Simulation summary

RPBE on r2SCAN geometries gives Na substituting for Ti in amorphous TiB$_2$ (mean across local environments, one per site) (remark: not checked against measurements; a learned potential made the glass; some hops end in hardly any well; sites were chosen for an easy hop of the host's atom) an E$_m$ into a neighbouring V_Ti of 0.61 eV and an activation energy offset from titanium self-diffusion by vacancy hopping (migration energy difference minus vacancy binding energy) of -1.28 eV.
RPBE on r2SCAN geometries predicts that La substituting for Ti in amorphous TiB$_2$ (mean across local environments, one per site) (remark: not checked against measurements; a learned potential made the glass; sites were chosen for an easy hop of the host's atom) has an E$_m$ into a neighbouring V_Ti of 0.69 eV.
RPBE on r2SCAN geometries gives Ge substituting for Ti in amorphous TiB$_2$ (mean across local environments, one per site) (remark: not checked against measurements; a learned potential made the glass; some hops end in hardly any well; other atoms move most in some hops; sites were chosen for an easy hop of the host's atom) an E$_m$ into a neighbouring V_Ti of 0.70 eV.